DFT results

TiRuP in P-62m | r2SCAN + Boltzmann transport (remark: this method missed its lab check; the lattice has imaginary phonons at 295 K in one or more functionals; the mean free path is too short for Boltzmann transport to be reliable) | electron-phonon resistivity at 673 K along [100] 1020 μΩ cm | phonon-limited electrical resistivity along c at 673 K 284 μΩ cm | average electrical resistivity over crystal directions at 673 K, phonon scattering only 546 μΩ cm
LuAlSi in Cmcm | PBEsol + Boltzmann transport (remark: the same calculation in r2SCAN missed its lab check) | electron-phonon resistivity at 673 K along [100] 27.9 μΩ cm | phonon-limited electrical resistivity along b at 673 K 64.5 μΩ cm | phonon-limited electrical resistivity along c at 673 K 35.4 μΩ cm | average electrical resistivity over crystal directions at 673 K, phonon scattering only 37.7 μΩ cm